Computed values

orthorhombic Ca4 Ge1 In3 (space group Pmm2)
functional: r2SCAN meta-GGA
resistivity times mean free path along worst axis: 70.5 ×10⁻¹⁶ Ω m²